DFT results

DD-r2SCAN gives a Pd-for-In substitution in bixbyite indium(III) oxide [#206] (In sublattice position coordinated by 6 O atoms, mean separation 2.18 Å, total spin magnetization 0 μB (charge state +1), 1 μB (charge state 0)) (remark: the host also self-traps holes; such values missed their lab check) a 0 K emission peak width (FWHM) for capture of a VBM hole by the 0 charge state of 0.54 eV.
DD-r2SCAN gives a Re-for-Al substitution in AlN (aluminum nitride) (net spin moment: 0 μB for charge 0, 1 μB for charge -1, metastable defect configuration for charge -1) (remark: such values missed their lab check) a luminescence band width at 0 K for capture of an electron by the defect with charge 0 of 0.51 eV and a 0 K emission peak width (FWHM) for capture of a VBM hole by the -1 charge state of 0.55 eV.
DFT-HSE06 predicts that Ti on Hf's site next to interstitial N in monoclinic HfO2 [P21/c] (net spin 0 μB at charge +1 and 1 μB at charge 0, in a metastable form at charge 0) (remark: one charge is never the lowest (negative U); the host also self-traps holes; such values missed their lab check) has a 0 K emission peak width (FWHM) for capture of a VBM hole by the 0 charge state of 0.54 eV.
HISS gives Sr on Ga's site in β-Ga2O3 [C2/m] (on the Ga site with 6 O neighbours at a mean 2.00 Å, net spin 1 μB at charge +2 and 2 μB at charge +1) (remark: the same atoms are lower as another defect; the spin is unsure; may be a broken-symmetry spin state; such values missed their lab check) a luminescence band width at 0 K for capture of an electron by the defect with charge +2 of 0.61 eV.
DFT-r2SCAN predicts that a La-for-Ca substitution in CaF$_2$ (calcium fluoride) [#225] (net spin moment: 1 μB for charge 0, 0 μB for charge -1, metastable defect configuration for charge 0) (remark: such values missed their lab check) has a 0 K emission peak width (FWHM) for capture of a VBM hole by the -1 charge state of 0.56 eV.
DFT-HSE06 gives W on Si's site in 3C-SiC [F-43m] (net spin 0 μB at charge +2 and 1 μB at charge +1) (remark: such values missed their lab check) a luminescence band width at 0 K for capture of an electron by the defect with charge +2 of 0.39 eV and a 0 K emission peak width (FWHM) for capture of a VBM hole by the +1 charge state of 0.40 eV.
HISS predicts that substitutional B paired with substitutional N in Ge (germanium) (spin-polarized, total moment 0 μB at charge state 0 and 1 μB at charge state -1) (remark: the pair isn't bound at some charges; such values missed their lab check) has a luminescence band width at 0 K for capture of an electron by the defect with charge 0 of 0.09 eV and a 0 K emission peak width (FWHM) for capture of a VBM hole by the -1 charge state of 0.12 eV.
DD-r2SCAN predicts that a missing Sn atom in rutile stannic oxide [#136] (spin-polarized, total moment 2 μB at charge state -2 and 1 μB at charge state -3) (remark: one charge is never the lowest (negative U); such values missed their lab check) has a 0 K emission peak width (FWHM) for capture of a VBM hole by the -3 charge state of 0.49 eV.
DD-r2SCAN predicts that a Ge-for-Al substitution paired with a missing O atom in sapphire (aluminum oxide) (net spin moment: 0 μB for charge +3, 1 μB for charge +2, metastable defect configuration for charge +2) (remark: one charge is never the lowest (negative U); the pair isn't bound at some charges; such values missed their lab check) has a luminescence band width at 0 K for capture of an electron by the defect with charge +3 of 0.75 eV and a 0 K emission peak width (FWHM) for capture of a VBM hole by the +2 charge state of 0.78 eV.
DFT-HSE06 gives Ge on Ga's site next to a vacancy of Ga in wurtzite GaN [P63mc] (net spin 1 μB at charge -1 and 0 μB at charge -2) (remark: such values missed their lab check) a luminescence band width at 0 K for capture of an electron by the defect with charge -1 of 0.44 eV and a 0 K emission peak width (FWHM) for capture of a VBM hole by the -2 charge state of 0.36 eV.
DFT-HSE06 gives a missing S atom in 2H-molybdenum disulphide [#194] (spin-polarized, total moment 0 μB at charge state 0 and 1 μB at charge state -1) (remark: may be a broken-symmetry spin state; such values missed their lab check) a luminescence band width at 0 K for capture of an electron by the defect with charge 0 of 0.11 eV and a 0 K emission peak width (FWHM) for capture of a VBM hole by the -1 charge state of 0.10 eV.
DFT-r2SCAN gives F on O's site next to interstitial H in HfZrO4 [Pc] (on the O site with 1 Hf + 2 Zr neighbours at a mean 2.11 Å, net spin 0 μB at charge +2 and 1 μB at charge +1) (remark: one charge is never the lowest (negative U); the pair isn't bound at some charges; the host also self-traps holes; such values missed their lab check) a 0 K emission peak width (FWHM) for capture of a VBM hole by the +1 charge state of 0.55 eV.
DD-r2SCAN predicts that substitutional N paired with Ni in an interstitial position in Si (silicon) (spin-polarized, total moment 1 μB at charge state 0 and 0 μB at charge state -1) (remark: such values missed their lab check) has a luminescence band width at 0 K for capture of an electron by the defect with charge 0 of 0.12 eV and a 0 K emission peak width (FWHM) for capture of a VBM hole by the -1 charge state of 0.11 eV.
DFT-HSE06 gives Li on Zn's site next to N on O's site in InGaZnO4 [P2/m] (with its cations ordered, on the O site with 2 Ga + 2 Zn neighbours at a mean 2.03 Å, net spin 0 μB at charge 0 and 1 μB at charge -1, in a metastable form at charge 0) (remark: one charge is never the lowest (negative U); a lower electronic state was found; such values missed their lab check) a luminescence band width at 0 K for capture of an electron by the defect with charge 0 of 0.46 eV.
DFT-r2SCAN predicts that a missing Sc atom in C-type scandia (Sc sublattice position coordinated by 6 O atoms, mean separation 2.12 Å, total spin magnetization 1 μB (charge state 0), 0 μB (charge state -1)) (remark: one charge is never the lowest (negative U); such values missed their lab check) has a luminescence band width at 0 K for capture of an electron by the defect with charge 0 of 0.65 eV.
HISS gives a missing Al atom in AlAs (aluminum arsenide) (spin-polarized, total moment 1 μB at charge state -2 and 0 μB at charge state -3) (remark: such values missed their lab check) a luminescence band width at 0 K for capture of an electron by the defect with charge -2 of 0.20 eV and a 0 K emission peak width (FWHM) for capture of a VBM hole by the -3 charge state of 0.17 eV.